First-principles data

* Si–Si bond scission in Si(SiH$_{3}$)$_{2}$F-SiH$_{3}$ (Si cluster model) by aqueous F⁻ in the presence of NH$_{4}$⁺, reactants plus 3 explicit H2O, preformed etchant complex conc. 1 M, associative mechanism: ωB97M-V/C-PCM//B3LYP-D4 (remark: this method missed its lab check; no saddle was found, so a constrained structure stands in for it) Gibbs energy of the second transition state relative to the separated reactants (Si-Si breaks, 25 °C) 71.6 kJ/mol
* Rh in place of one W atom 1.5 Å below the W(100) surface: rev-vdW-DF2 height of Rh above the clean surface's top atoms -1.07 Å, displacement of Rh from the lattice site 0.41 Å, distance from Rh to the nearest W 2.76 Å, Bader charge of Rh -0.70 e, largest displacement of a host atom 0.55 Å
* WC (tungsten carbide) [P$\bar{6}$m2], K on the W site: optB86b-vdW on r²SCAN geometries (remark: not checked against measurements; may not be converged with the cell's size) solution energy (against bulk K and bulk W) 10.66 eV
* amorphous oxide with a metal composition of In:Ga:Zn = 1:2:1, O atom (bonded to 2 Ga and 1 Zn; 3.34 Å from the defect) at interstitial H (charge -1; as H on metal; nearest metals In at 1.7 Å, Ga at 2.5 Å, Ga at 3.1 Å, Ga at 3.1 Å and In at 3.2 Å): DFT (r2SCAN) (remark: not checked against measurements; a learned potential made the glass; usually not the lowest form at this charge; without the cell's charged background, about 0.2 eV higher per unit of positive charge; with the core hole its sign may differ) initial-state O 1s binding-energy shift (relative to its element's mean in the defect-free film) 0.20 eV, initial-state O 1s binding-energy shift (relative to the same atom without the defect) 0.06 eV
* clean β-Ga$_{2}$O$_{3}$(010) surface, N atom (in C4H12NSi; bonded to 2 C and Si, and to Ga of the surface) of reacted SiMe2(NMe2)2 (split into C4H12NSi (on Ga and O) and C2H6N (on Ga)), areal coverage of 0.73 per square nanometer: HSE06 ΔSCF on r²SCAN+rVV10 geometries (remark: its lab check passed, but had no case like this; the surface is metastable, as it has a lower form; other products may be lower) core-level N 1s binding energy (from the vacuum level of the adsorbate-free surface, calibrated to one measured line) 405.50 eV
* 4H-SiC(0001), with one OH on each top Si atom, reaction O-H* + Ti(NMe2)4 → O-Ti(NMe2)3* + HNMe2 (first ligand exchange), 0.98 nm² cell: transition-state theory on HSE06-D3(BJ)//r²SCAN+rVV10 (remark: r2SCAN+rVV10 missed its lab check on barriers; on the hexagonally stacked one of this polytype's two terraces) log10 of the rate constant of crossing the barrier in s⁻¹ (from the adsorbed state, 100 °C) 10.3, log10 of the rate constant of crossing the barrier in s⁻¹ (from the adsorbed state, 200 °C) 10.8, log10 of the rate constant of crossing the barrier in s⁻¹ (from the adsorbed state, 300 °C) 11.0, log10 of the rate constant of crossing the barrier in s⁻¹ (from the adsorbed state, 400 °C) 11.2
* reaction AlH3(N(CH3)3)* → AlH3* + N(CH3)3* on Al-terminated γ-TiAl(110) precovered with 8.8 Cl per nm², supercell area of 1.37 nm²: rev-vdW-DF2 (remark: this method missed its lab check on clean surfaces' barriers; the surface itself rearranges; the layer rearranges into a lower form than its reference; an adsorbed state may be short-lived; it may split as it lands; the layer has a lower arrangement that the search missed; counts from the reactant's rearranged layer; the search may have missed a lower arrangement of the layer; may include a further rebuilding of the surface; the layer is metastable; only an estimate, as no saddle converged) activation barrier from the adsorbed reactant 1.14 eV
* ferroelectric t-KNbO$_{3}$(001) (P4mm) between (001)-oriented gold plates with no voltage across them, 16 cation-plane slab terminated by NbO$_{2}$ at the bottom and KO at the top, Au electrodes (fcc) strained in-plane to the film, abrupt interfaces, single domain, P up (away from the bottom interface): LDA on r²SCAN+rVV10 geometries (remark: not checked against measurements; sensitive to the k-mesh; a band edge is near the Fermi level in r2SCAN+rVV10, so carriers may spill into the film) out-of-plane electric field in the film (negative if it opposes the polarization) 3.4 MV/cm
* anatase cell of 16 TiO$_{2}$ units with B occupying 3 of the Ti sites and 1 of the interstitial sites, most stable ordering identified (P1), optimized at zero stress, undistorted anatase axes labeled so that a ≤ b, single-domain state at 0 K and fixed strain: DFT (PBEsol) (remark: the same calculation in r2SCAN+rVV10 missed its lab check) mean static permittivity 29.1, static permittivity along a 35.7, static permittivity along b 29.5, static permittivity along c 22.0
* BN (boron nitride) [P6$_{3}$/mmc], (10$\bar{1}$0)-oriented surface, layered hexagonal structure, 17.3 Å slab, cut between atomic planes 1.44 Å apart, with B and N outermost on both sides, reconstructed in a cell of 2.50 × 13.05 Å: r²SCAN+rVV10 (remark: the clean faces are a reconstruction, which may need heat to form; may depend on the slab's thickness; the slab may have begun to change phase, so it may depend on the thickness; may be a surface state) depth of the highest filled level below the vacuum level 6.32 eV
* CH$_{3}$CH$_{2}$I(ads) → CH$_{3}$CHI(ads) + H(ads) on acetylacetonate-covered Mo(110) (2.3 ligands/nm²), 1.75 nm² cell, acac: acetylacetonate: optB88-vdW//rev-vdW-DF2 (remark: the same calculation in rev-vdW-DF2 missed its lab check on clean surfaces' barriers; an adsorbed state may be short-lived; the layer has a lower arrangement that the search missed) reverse activation barrier from the separately adsorbed products 0.85 eV
* non-crystalline In-Zn oxide of metal composition In:Zn = 5:1, In atom (bonded to 5 O; 3.81 Å from the defect) at an O vacancy with one H 2.3 Å away (charge -1; as H on metal; the missing O was bonded to 1 In and 2 Zn; the metals nearest to the vacant site are Zn at 1.5 Å, Zn at 1.6 Å, In at 1.8 Å, In at 3.0 Å and In at 3.7 Å): LAK on r²SCAN geometries (remark: such values missed their lab check, which had only other elements; a learned potential made the glass; it may ionize in a larger cell; metals trap two of the electrons, and in HSE06 such forms are almost never as stable as charge +1) quadrupole coupling C_Q of ¹¹⁵In 138 MHz
* Ru(dmbd)(CO)$_{3}$* → Ru(CO)$_{3}$* + dmbd* step on a ruthenium(10$\bar{1}$5) surface precovered with 5.9 NH per nm², 1.69 nm² cell, dmbd: 2,3-dimethylbutadiene: RPBE//rev-vdW-DF2 (remark: the layer rearranges into a higher form than its reference, and a lower one may exist; the search may have missed a lower arrangement of the layer; the clean surface was searched harder than the layer) energy of the transition state less that on the clean surface, both relative to the gas 1.52 eV
* fluorinated ($\bar{1}$11) surface of monoclinic HfO$_{2}$ with 18.3 F atoms per nm², Cl atom (bonded to Ti, and to Hf of the surface) of intact adsorbed TiCl4, areal coverage of 0.76 per square nanometer: r²SCAN ΔSCF on r²SCAN+rVV10 geometries (remark: its lab check passed, but had no case like this; the surface is metastable, as it has a lower form; partly dissociated, with a bond stretched by over 18%; a bond of the surface opens) core-level Cl 2p3/2 binding energy (from the vacuum level of the adsorbate-free surface, calibrated to one measured line) 205.38 eV
* (0001) face of bare rhenium, ordered monolayer of the amine C10H6F17N (R-NH2 → RNH2*, R = 1H,1H,2H,2H-perfluorodecyl), surface density 3.81 molecules per nm², 1 in each cell: optB88-vdW on rev-vdW-DF2 geometries (remark: not checked against measurements) reaction energy per molecule (from the uncoated surface and the gas, negative if favourable) -2.17 eV
* rutile germania [P4$_{2}$/mnm], defect pair of a vacant O site and Sb on the Ge site, charge +1, atom: O with 2 Ge at 1.86 Å and 1 Sb at 2.03 Å, 2.0 Å from the defect: DFT (r2SCAN) (remark: the vacancy's electrons may be shared out unevenly) Bader charge of O (ground state) -1.29 e, change in the Bader charge of O (from the perfect crystal) 0.00 e
* Mg2 cluster adsorbed on monolayer MoTe$_{2}$, non-reacted adsorption configuration: r²SCAN+rVV10 (remark: this method missed its lab check) energy of the heaped or upright form less the flat-lying form 0.29 eV
* non-crystalline In-Zn oxide of metal composition In:Zn = 1:5, nearest metal to an H on metal at interstitial H (charge -1): HSE06 ΔSCF on r²SCAN geometries (remark: not checked against measurements; a learned potential made the glass; some sites aren't minima in HSE06; some sites include a lasting rearrangement of the glass; most sites probably have a lower form) scatter (1σ) of the core-level Zn 2p binding-energy shift (over 22 sites where that is Zn) 0.27 eV
* O vacancy with added N near the interface of amorphous Al$_{2}$O$_{3}$ on β-Ga$_{2}$O$_{3}$($\bar{2}$01), site 1.1 Å deep in the β-Ga$_{2}$O$_{3}$ layer from interface 1: HISS (remark: one site in one model; the same calculation in HSE06 missed its lab check) transition level above valence band of β-Ga2O3 (+1/0) 2.17 eV, transition level above valence band of β-Ga2O3 (0/-1) 3.73 eV
* ordered Mg$_{0.75}$Cd$_{0.25}$Te [P$\bar{4}$3m], Ga on the Cd site, alloy with an ordered atomic arrangement: DD-RSH-CAM (remark: this method missed its lab check) highest stable charge 1 e, lowest stable charge -1 e
* non-crystalline In-Ga oxide of metal composition In:Ga = 3:1, O atom (bonded to 3 In and 1 Ga; 2.92 Å from the defect) at an O vacancy (charge +2; the missing O was bonded to 3 In and 1 Ga; nearest metals In at 2.1 Å, Ga at 2.4 Å, In at 2.5 Å, In at 2.7 Å and Ga at 3.3 Å): HSE06 on r²SCAN geometries (remark: such values missed their lab check; a learned potential made the glass) quadrupole coupling C_Q of ¹⁷O 1.90 MHz
* zinc blende gallium(III) arsenide, defect pair of a vacant Ga site and an As-on-Ga antisite, total magnetic moment 2 μB for q = +1 and 1 μB for q = 0: DFT (r2SCAN) (remark: the same atoms are lower as another defect; the spin is unsure; depends on the cell's size; such energies were too low in their lab check) vertical emission energy if radiative (electron capture at charge +1) 0.86 eV, vertical photoionization energy (hole release from charge +1) 0.10 eV
* GeH$_{4}$ on clean Ti(0001), coverage 0.84 per nm², reacted: split into GeH (on Ti) and 3 × H (on Ti), 3 Ge-H bonds opened: r²SCAN+rVV10 (remark: the slab's magnetism is unchecked; the slab's magnetism is probably much exaggerated) nonlocal dispersion term of the adsorption energy -0.26 eV
* gas-phase ion-pair formation e⁻ + CuCp(PH3) → CuCp⁻ + PH3⁺ + e⁻: CCSD(T)//ωB97X-D3(BJ) (remark: not checked against measurements; a structure keeps a stray imaginary mode) thermochemical threshold energy at 0 K 10.93 eV
* amorphous Ga-Zn oxide (Ga:Zn = 5:1), O atom (bonded to 2 Ga and 1 Zn; 2.60 Å from the defect) at interstitial H (charge +1; as a hydroxyl; nearest metals Ga at 2.4 Å, Zn at 2.6 Å, Ga at 2.6 Å, Zn at 3.1 Å and Ga at 3.1 Å): DFT (r2SCAN) (remark: not checked against measurements; a learned potential made the glass; includes a lasting rearrangement of the glass; without the cell's charged background, about 0.2 eV higher per unit of positive charge; with the core hole its sign may differ) initial-state O 1s binding-energy shift (relative to its element's mean in the defect-free film) -0.33 eV, initial-state O 1s binding-energy shift (relative to the same atom without the defect) 0.31 eV
* gas-phase silylation Cu(iPr-amd) + SiHCl3 → Cu(SiCl3) + HiPr-amd, HiPr-amd: N,N'-diisopropylacetamidine, iPr-amd: N,N'-diisopropylacetamidinate: transition-state theory with Eckart tunneling on ωB97M-V//ωB97X-D3(BJ) (remark: not checked against measurements; overstated, as the saddle lies below the reactants; the pair may be trapped as a complex) log10 of the rate constant in cm³ molecule⁻¹ s⁻¹ (100 °C, high-pressure limit) -11.7, log10 of the rate constant in cm³ molecule⁻¹ s⁻¹ (200 °C, high-pressure limit) -12.6, log10 of the rate constant in cm³ molecule⁻¹ s⁻¹ (300 °C, high-pressure limit) -13.1, log10 of the rate constant in cm³ molecule⁻¹ s⁻¹ (400 °C, high-pressure limit) -13.4
* non-crystalline In-Zn oxide of metal composition In:Zn = 1:2, O atom (bonded to 2 In and 2 Zn at 1.97 to 2.25 Å) (the higher in coupling of 2 such), melt-quench model no. 4, without defects: DFT (r2SCAN) (remark: such values missed their lab check; a learned potential made the glass) quadrupole coupling C_Q of ¹⁷O -3.17 MHz, field-gradient asymmetry η 0.70
* amorphous oxide with a metal composition of In:Ga:Zn = 3:2:1, O atom (bonded to 2 In, 1 Ga and 1 Zn; to 1 In, 1 Ga and 1 Zn without the defect; 2.73 Å from the defect) at an O vacancy (charge +2; the missing O was bonded to 1 In and 2 Ga; nearest metals Ga at 1.7 Å, In at 2.4 Å, Ga at 2.9 Å, Ga at 3.0 Å and In at 3.4 Å): LAK on r²SCAN geometries (remark: such values missed their lab check; a learned potential made the glass; includes a lasting rearrangement of the glass; the sign means little, as η is near 1) quadrupole coupling C_Q of ¹⁷O 4.40 MHz
* bond-breaking step that turns adsorbed CH$_{3}$NHCH$_{2}$ into adsorbed CH$_{3}$NHCH plus hydrogen adatom on Co/Si-terminated CoSi$_{2}$(110): harmonic transition-state theory on r²SCAN+rVV10//rev-vdW-DF2 (remark: the same calculation in rev-vdW-DF2 missed its lab check on barriers; the barrier may be too low, as DFT didn't follow the whole path) log10 of the forward rate constant in s⁻¹ (200 °C) 2.9, log10 of the forward rate constant in s⁻¹ (300 °C) 4.7, log10 of the forward rate constant in s⁻¹ (400 °C) 6.0, log10 of the backward rate constant in s⁻¹ (300 °C, per site at unit coverages) 5.5
* transition state of the gas-phase ligand exchange Ru(Me-amd)2(CO)2 + AlCl3 → Ru(Me-amd)Cl(CO)2 + Al(Me-amd)Cl2, singlet path, step 1 of 2; Me-amd: N,N'-dimethylacetamidinate: ωB97X-D3(BJ) Ru-N distance (bond that the reaction breaks) 2.09 Å, Ru-N Mayer bond order (bond that the reaction breaks) 0.59, Al-Cl distance (bond that the reaction breaks) 2.15 Å, Al-Cl Mayer bond order (bond that the reaction breaks) 0.97, Ru-Cl distance (bond that the reaction forms) 3.13 Å, Ru-Cl Mayer bond order (bond that the reaction forms) 0.16
* interstitial H in a-InGaZnO$_{4}$ cooled at a rate of 3 K ps⁻¹, S6 (168-atom structural model): r²SCAN + transition-state theory (remark: a learned potential made the glass; not checked against measurements) ratio of the proton's diffusivity to the deuteron's (at 100 °C) 1.8, ratio of the proton's diffusivity to the deuteron's (at 200 °C) 1.5, ratio of the proton's diffusivity to the deuteron's (at 300 °C) 1.4, ratio of the proton's diffusivity to the deuteron's (at 400 °C) 1.3
* O_i near the SiO$_{2}$/4H-SiC(11$\bar{2}$0) interface, 1.7 Å into the 4H-SiC from interface 2, bonded to 3 Si at charge +2, bonded to 1 C + 1 Si at charge -2: TASK (remark: one site in one model; a metastable level in HSE06; includes a wider rearrangement of the stack; the same calculation in HSE06 missed its lab check) transition level above valence band of 4H-SiC (0/-1) 2.63 eV, transition level above valence band of 4H-SiC (-1/-2) 2.64 eV